Simulation summary

formula, symmetry, method, largest clamped Pockels coefficient r [pm/V], largest clamped n³r [pm/V], largest clamped n³r over the permittivity along the field [pm/V]
lithium tantalum niobium oxide (Li₈TaNb₇O₂₄), "R3, rhombohedral", "at 0 K, r2SCAN", 26.83, 281.0, 10.70
ordered Ga₀.₇₅Al₀.₂₅N, "Pm, monoclinic", "at 0 K, r2SCAN", 0.86, 10.0, 1.00